Calculated properties

When the gas-phase dissociative ionization e⁻ + BMe(NH2) → BMe⁺ + NH2 + 2 e⁻ is calculated with r²SCAN-D4//ωB97X-D3(BJ) (remark: not checked against measurements), the thermochemical reaction threshold ΔE(0 K) is 13.20 eV. We ran r²SCAN-D4//ωB97X-D3(BJ) on the gas-phase dissociative electron attachment e⁻ + MoMeF3 → MoF3 + CH3⁻ (remark: not checked against measurements) and found that its thermochemical reaction threshold ΔE(0 K) is 2.39 eV. We ran PBE0-D3(BJ)//ωB97X-D3(BJ) on Te–Br bond cleavage on electron attachment to gas-phase TeBr giving Br⁻ and neutral Te (remark: not checked against measurements) and found that its thermochemical reaction threshold ΔE(0 K) is -0.93 eV. We ran ωB97M-V//ωB97X-D3(BJ) on the gas-phase dissociative ionization e⁻ + IrCp(CO)(NH3) → Ir(CO)(NH3) + Cp⁺ + 2 e⁻ (remark: not checked against measurements) and found that its thermochemical reaction threshold ΔE(0 K) is 11.25 eV. When the gas-phase ion-pair formation e⁻ + InMe(hfac) → In(hfac)⁻ + CH3⁺ + e⁻ (hfac: hexafluoroacetylacetonato) is calculated with ωB97M-V//ωB97X-D3(BJ) (remark: not checked against measurements), the thermochemical reaction threshold ΔE(0 K) is 8.85 eV. We ran B2GP-PLYP-D3(BJ)//ωB97X-D3(BJ) on the gas-phase electron-impact dissociative ionization e + FeH2(CO)4 → FeH(CO)4⁺ + H + 2e (remark: not checked against measurements) and found that its thermochemical reaction threshold ΔE(0 K) is 11.68 eV. We ran CCSD(T)//ωB97X-D3(BJ) on the gas-phase dissociative ionization e⁻ + MeCH=NH → CH2CHNH⁺ (rearranged) + H + 2 e⁻ (parent molecule: ethanimine) and found that its thermochemical reaction threshold ΔE(0 K) is 12.09 eV. When the gas-phase ion-pair formation e⁻ + CrCp2 → CrCp⁺ + Cp⁻ + e⁻ is calculated with B2GP-PLYP-D3(BJ)//ωB97X-D3(BJ) (remark: not checked against measurements), the thermochemical reaction threshold ΔE(0 K) is 8.43 eV. We ran PBE0-D3(BJ)//ωB97X-D3(BJ) on the gas-phase dissociative electron attachment e⁻ + CoH2F → CoHF + H⁻ (remark: not checked against measurements; a ground state's spin is unsure; a species has a lower, rearranged form) and found that its thermochemical reaction threshold ΔE(0 K) is -0.16 eV. When the process e⁻ + Nb(SiH3)F4 → NbF4 + SiH3⁻ (dissociative attachment, gas phase) is calculated with ωB97M-V//ωB97X-D3(BJ) (remark: not checked against measurements), the thermochemical reaction threshold ΔE(0 K) is 0.31 eV. We ran ωB97M-V//ωB97X-D3(BJ) on the gas-phase dissociative electron attachment e⁻ + AlH(SMe) → Al(SMe)⁻ + H (remark: not checked against measurements) and found that its thermochemical reaction threshold ΔE(0 K) is 1.44 eV. When the gas-phase dissociative electron attachment e⁻ + SbOBr2 → SbOBr + Br⁻ is calculated with CCSD(T)//ωB97X-D3(BJ) (remark: not checked against measurements), the thermochemical reaction threshold ΔE(0 K) is -2.27 eV. We ran ωB97M-V//ωB97X-D3(BJ) on the gas-phase electron-impact dissociative ionization GeF4 + e⁻ → F⁺ + GeF3 + 2e⁻ (remark: not checked against measurements) and found that its thermochemical reaction threshold ΔE(0 K) is 22.63 eV. When the gas-phase dissociative ionization e⁻ + InMe2Br → InMeBr + CH3⁺ + 2 e⁻ is calculated with ωB97M-V//ωB97X-D3(BJ) (remark: not checked against measurements), the thermochemical reaction threshold ΔE(0 K) is 12.42 eV. When the gas-phase dissociative ionization e⁻ + FeCp(SiH3)(CO)2 → FeCp(CO)2 + SiH3⁺ + 2 e⁻ is calculated with PBE0-D3(BJ)//ωB97X-D3(BJ) (remark: not checked against measurements; the double hybrid and the other functionals disagree), the thermochemical reaction threshold ΔE(0 K) is 10.63 eV. When the gas-phase dissociative electron attachment e⁻ + SiH2(nBu) → SiH2 + nBu⁻ is calculated with r²SCAN-D4//ωB97X-D3(BJ) (remark: not checked against measurements), the thermochemical reaction threshold ΔE(0 K) is 2.93 eV. When neutral pyridine loss from gaseous SnCl4(py) upon electron attachment to give SnCl4⁻ (py: pyridine) is calculated with PBE0-D3(BJ)//ωB97X-D3(BJ) (remark: not checked against measurements), the thermochemical reaction threshold ΔE(0 K) is -1.83 eV. When the gas-phase dissociative ionization e⁻ + AsH(tBu) → AsH⁺ + tBu + 2 e⁻ is calculated with r²SCAN-D4//ωB97X-D3(BJ) (remark: not checked against measurements), the thermochemical reaction threshold ΔE(0 K) is 11.82 eV. We ran CCSD(T)//ωB97X-D3(BJ) on the gas-phase ion-pair formation e⁻ + FCO → CF⁺ + O⁻ + e⁻ (remark: not checked against measurements) and found that its thermochemical reaction threshold ΔE(0 K) is 14.47 eV. When gas-phase negative ion formation via e⁻ + SiOCl → SiCl + O⁻ is calculated with ωB97M-V//ωB97X-D3(BJ) (remark: not checked against measurements), the thermochemical reaction threshold ΔE(0 K) is 4.08 eV. We ran B2GP-PLYP-D3(BJ)//ωB97X-D3(BJ) on dissociative electron ionisation of isolated Te(SH)2 (products: Te(SH), SH⁺, 2 e⁻) (remark: not checked against measurements) and found that its thermochemical reaction threshold ΔE(0 K) is 12.42 eV. When the gas-phase dissociative electron attachment e⁻ + InMe2(NCO) → InMe(NCO)⁻ + CH3 is calculated with r²SCAN-D4//ωB97X-D3(BJ) (remark: not checked against measurements), the thermochemical reaction threshold ΔE(0 K) is 0.28 eV. We ran r²SCAN-D4//ωB97X-D3(BJ) on the gas-phase dissociative electron attachment e⁻ + BH2(NMe2) → BH(NMe2) + H⁻ (remark: not checked against measurements) and found that its thermochemical reaction threshold ΔE(0 K) is 3.62 eV. When the gas-phase dissociative ionization e⁻ + SiH(OEt)3 → Si(OEt)3⁺ + H + 2 e⁻ is calculated with ωB97M-V//ωB97X-D3(BJ) (remark: not checked against measurements), the thermochemical reaction threshold ΔE(0 K) is 9.86 eV.